First-principles data

1. dissociation of adsorbed CCOH into adsorbed CCO and H on Ru(10-15): rev-vdW-DF2 (remark: this method missed its lab check) activation energy from the adsorbed reactant 1.12 eV
2. the reaction CHCHCCHCH* → CHCHCCHC* + H* on Si-terminated C49-TiSi2(021) (axes a < c < b): r²SCAN+rVV10//rev-vdW-DF2 (remark: the same calculation in rev-vdW-DF2 missed its lab check) activation energy from the adsorbed reactant 0.76 eV
3. cyclo[BBB]* ring opening to BBB* over Rh(111): rev-vdW-DF2 (remark: this method missed its lab check; the saddle has no imaginary mode on a rigid slab) activation energy from the adsorbed reactant 0.00 eV
4. the reaction CH3CO* → CH3C* + O* on Co/Si-terminated CoSi2(110): optB88-vdW//rev-vdW-DF2 (remark: the same calculation in rev-vdW-DF2 missed its lab check) activation energy from the adsorbed reactant 0.57 eV
5. step with initial state CH* and final state C* + H* on Mo (321): optB88-vdW//rev-vdW-DF2 (remark: the same calculation in rev-vdW-DF2 missed its lab check) activation energy from the adsorbed reactant 0.80 eV
6. loss of one H atom from adsorbed CH3CH to the surface, forming CH2CH* and H*, on Si-terminated MoSi2(112) in the tetragonal phase: optB88-vdW//rev-vdW-DF2 (remark: the same calculation in rev-vdW-DF2 missed its lab check) activation energy from the adsorbed reactant 1.16 eV
7. dissociation of adsorbed CHCNCH into adsorbed CHCNC and H on the Al/Ir-terminated IrAl(110) surface: r²SCAN+rVV10//rev-vdW-DF2 (remark: the same calculation in rev-vdW-DF2 missed its lab check) activation energy from the adsorbed reactant 1.27 eV
8. the reaction HCl* → Cl* + H* on Ir(111) precovered with 5.8 CO per nm², 1.03 nm² cell: r²SCAN+rVV10//rev-vdW-DF2 (remark: the same calculation in rev-vdW-DF2 missed its lab check on clean surfaces' barriers) activation energy from the adsorbed reactant 0.03 eV, reverse barrier referenced to the products adsorbed separately 1.15 eV